| Compound | Method | Elastic constant C$_{33}$ [GPa] | Elastic constant C$_{44}$ [GPa] | Polycrystalline Poisson's ratio ν (Hill average) | Polycrystalline P-wave velocity [km/s] | Transverse sound velocity v$_t$ of the polycrystalline aggregate [km/s] | θ$_D$ from elastic constants [K] | observed |
|---|---|---|---|---|---|---|---|---|
| wurtzite cadmium sulfide | revPBE+D3(BJ) | 84.33 | 10.26 | 0.403 | 3.926 | 1.581 | 182.2 | C33 91.83 GPa (B4 (α-ZnS type), 300 K), C44 14.89 GPa (hexagonal (6mm), single crystal), Poisson's ratio 0.38 (hexagonal, 293 K, polycrystal average from single-crystal data), longitudinal speed of sound 4500 m/s (hexagonal, point group 6mm, single crystal, extensional mode), transverse speed of sound 1800 m/s (hexagonal, class 6mm, piezoelectrically stiffened shear mode v4D), Debye temperature 215 K (hexagonal) |